Computed values

At the LAK on r2SCAN geometries level, a Ga atom (bonded to 4 O at 1.82 to 1.85 Å) (the higher in coupling of 2 such) in amorphous In-Ga oxide (In:Ga = 1:5) (defect-free, quenched sample 2) (remark: such values missed their lab check; a learned potential made the glass) shows a quadrupole coupling C_Q of ⁷¹Ga of -9.4 MHz. At the r²SCAN level, a Ga atom (bonded to 4 O; 2.65 Å from the defect) at interstitial H (charge -1; as a hydroxyl; nearest metals Ga at 2.5 Å, Ga at 2.7 Å, In at 2.8 Å, In at 3.0 Å and Ga at 3.2 Å) in amorphous multicomponent oxide with In, Ga and Zn cations in a mole ratio of 2:3:1 (remark: such values missed their lab check; a learned potential made the glass; it may ionize in a larger cell; metals trap two of the electrons, and in HSE06 such forms are almost never as stable as charge +1) shows a quadrupole coupling C_Q of ⁷¹Ga of 16.3 MHz and a field-gradient asymmetry η of 0.57. At the LAK on r2SCAN geometries level, a Ga atom (bonded to 5 O; to 4 O without the defect; 2.38 Å from the defect) at interstitial H (charge +1; as a hydroxyl; nearest metals Ga at 2.4 Å, In at 2.7 Å, In at 2.8 Å, Ga at 2.9 Å and Zn at 3.0 Å) in amorphous multicomponent oxide with In, Ga and Zn cations in a mole ratio of 2:1:1 (remark: such values missed their lab check; a learned potential made the glass) shows a quadrupole coupling C_Q of ⁷¹Ga of -15.7 MHz. According to r²SCAN, a Ga atom (bonded to 4 O; 3.54 Å from the defect) at an O vacancy (charge 0; the missing O was bonded to 2 Ga and 2 Zn; nearest metals Ga at 1.6 Å, Ga at 1.7 Å, Zn at 2.6 Å, Zn at 2.8 Å and Zn at 3.3 Å) in non-crystalline Ga-Zn oxide of metal composition Ga:Zn = 1:2 (remark: such values missed their lab check; a learned potential made the glass; includes a lasting rearrangement of the glass) has a quadrupole coupling C_Q of ⁷¹Ga of -23.5 MHz and a field-gradient asymmetry η of 0.65. According to HSE06 on r2SCAN geometries, a Ga atom (bonded to 4 O; 3.71 Å from the defect) at interstitial H (charge -1; as H on metal; nearest metals In at 1.8 Å, In at 1.9 Å, Zn at 2.6 Å, Ga at 2.8 Å and In at 3.4 Å) in amorphous InGaZnO4 with a low mass density of 5.24 g cm⁻³ (remark: such values missed their lab check; a learned potential made the glass; usually not the lowest form at this charge; includes a lasting rearrangement of the glass; the sign means little, as η is near 1) has a quadrupole coupling C_Q of ⁷¹Ga of -12.8 MHz. At the r²SCAN level, a Ga atom (bonded to 4 O; 3.56 Å from the defect) at an O vacancy holding one H (charge -1; as H on metal; the missing O was bonded to 3 In and 1 Ga; nearest metals Ga at 1.7 Å, In at 1.8 Å, In at 2.5 Å, Ga at 3.6 Å and Ga at 3.7 Å) in non-crystalline In-Ga oxide of metal composition In:Ga = 1:1 (remark: such values missed their lab check; a learned potential made the glass; metals trap two of the electrons, and in HSE06 such forms are almost never as stable as charge +1) shows a quadrupole coupling C_Q of ⁷¹Ga of 10.4 MHz and a field-gradient asymmetry η of 0.75. According to HSE06 on r2SCAN geometries, a Ga atom (bonded to 5 O; 2.79 Å from the defect) at interstitial H (charge -1; as a hydroxyl; nearest metals In at 2.6 Å, In at 2.6 Å, In at 2.7 Å, Ga at 2.8 Å and Ga at 2.9 Å) in non-crystalline In-Ga oxide of metal composition In:Ga = 3:1 (remark: such values missed their lab check; a learned potential made the glass; it may ionize in a larger cell; metals trap two of the electrons, and in HSE06 such forms are almost never as stable as charge +1) has a quadrupole coupling C_Q of ⁷¹Ga of 11.0 MHz. According to HSE06 on r2SCAN geometries, a Ga atom (bonded to 4 O at 1.82 to 1.85 Å) in non-crystalline Ga-Zn oxide of metal composition Ga:Zn = 2:1 (defect-free, melt-quenched sample 2) (remark: such values missed their lab check; a learned potential made the glass) has a quadrupole coupling C_Q of ⁷¹Ga of 18.2 MHz. According to r²SCAN, a Ga atom (bonded to 4 O; to 5 O without the defect; 2.07 Å from the defect) at an O vacancy holding two H (charge +2; as one H on metal and a hydroxyl; the missing O was bonded to 2 In, 1 Ga and 1 Zn; nearest metals Zn at 2.0 Å, Ga at 2.1 Å, In at 2.5 Å, In at 2.9 Å and Ga at 3.2 Å) in amorphous multicomponent oxide with In, Ga and Zn cations in a mole ratio of 1:2:1 (remark: such values missed their lab check; a learned potential made the glass) has a quadrupole coupling C_Q of ⁷¹Ga of 13.7 MHz and a field-gradient asymmetry η of 0.29. At the r²SCAN level, a Ga atom (bonded to 5 O; 3.72 Å from the defect) at interstitial H (charge -1; as H on metal; nearest metals Ga at 1.6 Å, Ga at 2.1 Å, Ga at 2.8 Å, Ga at 2.8 Å and Ga at 3.5 Å) in amorphous Ga2O3 (remark: such values missed their lab check; a learned potential made the glass; usually not the lowest form at this charge) shows a quadrupole coupling C_Q of ⁷¹Ga of -8.6 MHz and a field-gradient asymmetry η of 0.79. According to LAK on r2SCAN geometries, a Ga atom (bonded to 4 O; 2.27 Å from the defect) at an O vacancy (charge +2; the missing O was bonded to 3 Ga; nearest metals Ga at 2.3 Å, Ga at 2.3 Å, Ga at 2.6 Å, Ga at 2.8 Å and Ga at 3.5 Å) in amorphous Ga-Zn oxide (Ga:Zn = 5:1) (remark: such values missed their lab check; a learned potential made the glass) has a quadrupole coupling C_Q of ⁷¹Ga of 40.0 MHz. At the LAK on r2SCAN geometries level, a Ga atom (neighbours O at 1.82, 1.83, 1.85 and 1.94 Å; nearest metal Zn at 2.99 Å; 3.6 Å from the defect) at interstitial H (charge +1; as a hydroxyl; nearest metals Zn at 2.6 Å, Zn at 2.7 Å, Zn at 2.8 Å, Zn at 3.0 Å and Zn at 3.0 Å) in non-crystalline Ga-Zn oxide of metal composition Ga:Zn = 1:5 (remark: such values missed their lab check; a learned potential made the glass; includes a lasting rearrangement of the glass) shows a quadrupole coupling C_Q of ⁷¹Ga of 16.1 MHz and a field-gradient asymmetry η of 0.72. According to HSE06 on r2SCAN geometries, a Ga atom (bonded to 4 O; 3.89 Å from the defect) at an O vacancy holding one H (charge +1; as H on metal; the missing O was bonded to 3 Ga; nearest metals Ga at 1.8 Å, Ga at 2.0 Å, Ga at 2.2 Å, Ga at 3.1 Å and Zn at 3.1 Å) in amorphous multicomponent oxide with In, Ga and Zn cations in a mole ratio of 1:4:1 (remark: such values missed their lab check; a learned potential made the glass; the sign means little, as η is near 1) has a quadrupole coupling C_Q of ⁷¹Ga of 11.7 MHz. According to r²SCAN, a Ga atom (bonded to 4 O at 1.82 to 1.93 Å) in amorphous In-Ga-Zn oxide (In:Ga:Zn = 2:1:2) (defect-free, quenched sample 2) (remark: such values missed their lab check; a learned potential made the glass) has a quadrupole coupling C_Q of ⁷¹Ga of 19.7 MHz and a field-gradient asymmetry η of 0.73. At the LAK on r2SCAN geometries level, a Ga atom (bonded to 4 O; 3.16 Å from the defect) at an O vacancy holding one H (charge -1; as H on metal; the missing O was bonded to 1 Ga and 3 Zn; nearest metals Ga at 1.6 Å, Zn at 1.6 Å, Ga at 2.0 Å, Ga at 3.2 Å and Ga at 3.3 Å) in amorphous multicomponent oxide with In, Ga and Zn cations in a mole ratio of 1:3:2 (remark: such values missed their lab check; a learned potential made the glass; it may ionize in a larger cell; metals trap two of the electrons, and in HSE06 such forms are almost never as stable as charge +1; the sign means little, as η is near 1) shows a quadrupole coupling C_Q of ⁷¹Ga of -9.8 MHz. At the HSE06 on r2SCAN geometries level, a Ga atom (bonded to 5 O at 1.93 to 1.99 Å) in amorphous multicomponent oxide with In, Ga and Zn cations in a mole ratio of 4:1:1 (defect-free, melt-quenched sample 1) (remark: such values missed their lab check; a learned potential made the glass) shows a quadrupole coupling C_Q of ⁷¹Ga of 17.4 MHz.